{"compound": "quartz (SiO₂)", "space_group": "P3₂21", "system": "O-site F adjacent to Si-site P, charge state 0", "method": "r2SCAN", "net Bader charge of one oxygen atom located 1.5 Å from the centre of the defect [e]": -1.57, "average partial charge from Bader analysis of 2 oxygen atoms 1.7 Å away from the defect center [e]": -1.56, "net Bader charge of one silicon atom located 2.9 Å from the centre of the defect [e]": 3.24, "net Bader charge of one silicon atom located 3.1 Å from the centre of the defect [e]": 3.23, "net Bader charge of one silicon atom located 3.2 Å from the centre of the defect [e]": 3.23, "net Bader charge of one oxygen atom located 3.3 Å from the centre of the defect [e]": -1.61}
{"compound": "interstitial Cl in amorphous In-Ga-Zn oxide (In:Ga:Zn = 2:3:1)", "system": "at a site where it rests at charge -1 as a chloride ion, with Cl bonded to In at 2.45 Å, Ga at 2.68 Å, In at 2.89 Å, Fermi level at the conduction band minimum, against ½Cl2", "method": "HISS", "remark": "a learned potential made the glass; not checked against measurements; one site in one model; includes a lasting rearrangement of the glass", "E_form, charge state -1 [eV]": -0.60}
{"compound": "Al₀.₇₅Sc₀.₂₅N:Be,O (rock salt, Be cation fraction 4.17%, O anion fraction 4.17%)", "system": "0 GPa, Al₃₄Sc₁₂Be₂N₄₆O₂ quasirandom supercell, single configuration", "method": "HSE06 on r²SCAN+rVV10 geometries", "remark": "this method missed its lab check", "calculated energy gap (counting any defect levels) [eV]": 3.1}
{"compound": "SiI(CH₃)₂* → Si(CH₃)₂* + I* on Cu(111)", "method": "harmonic transition-state theory on optB88-vdW//rev-vdW-DF2", "remark": "the same calculation in rev-vdW-DF2 missed its lab check on barriers; an adsorbate has partly split", "base-10 logarithm of the forward reaction rate constant in s⁻¹ at 200 °C": 12.8, "base-10 logarithm of the forward reaction rate constant in s⁻¹ at 300 °C": 12.8, "base-10 logarithm of the forward reaction rate constant in s⁻¹ at 400 °C": 12.8}
{"compound": "F on O's site in amorphous InGaZnO4 (cooled at 270 K/ps)", "system": "mean over 3 sites with 1 In + 1 Ga + 1 Zn around the defect's anion, Fermi level at the conduction band minimum, against ½F2 and ½O2", "method": "HSE06", "remark": "a learned potential made the glass; not checked against measurements", "E_form, charge state +1 [eV]": -0.57}
{"compound": "hafnium oxide HfO₂", "space_group": "P2₁/c", "system": "baddeleyite type, a < b < c, β = 100°, shear plane (011), shear direction [-100], all other σ_ij = 0", "method": "r2SCAN", "τ_true(γ = 1.4%) [GPa]": 1.56, "τ_true(γ = 3.5%) [GPa]": 3.97, "τ_true(γ = 7%) [GPa]": 7.99, "τ_true(γ = 10.5%) [GPa]": 11.9, "τ_true(γ = 14%) [GPa]": 15.5, "τ_true(γ = 15.8%) [GPa]": 16.9}
{"compound": "4H-SiC", "space_group": "P63mc", "system": "O on C's site next to interstitial O, 4H polytype, charge +1, spin 1/2, on the hexagonal site of C, about Cs symmetry, nucleus: Si with 3 C at 1.87 to 1.89 Å, with the most spin", "method": "r²SCAN on HSE06 geometries", "remark": "this charge is never the stable one", "atomic spin population (Voronoi partitioning) [electrons]": 0.477}
{"compound": "Si", "system": "interstitial C, q = +1, S = 1/2, approximately C_2v symmetry", "method": "PBEsol on HSE06 geometries", "remark": "another electronic state than HSE06's", "net spin magnetization summed over all C sites [electrons]": 0.19, "net spin magnetization summed over all Si sites [electrons]": 0.81}